Computed values

amorphous SiO2 surface with 4.1 fluorine atoms per square nanometer, etch step (*O)SiF3 + COF2(g) → *OCOF + SiF4(g) (COF2 breaking the last Si-O back bond; once the site has reacted with 1 HF), reaction site: Si, initial bonds to F: 1.56, 1.57 and 1.57 Å, to O: 1.61 Å, bond broken: 1.61 Å, cell area: 1.45 nm²
functional: r²SCAN+rVV10
remark: one patch of a glass that a learned potential made; one site of one small amorphous model; the surface is metastable, as it has a lower form
length of the new oxygen–carbon bond in the reaction product: 1.32 Å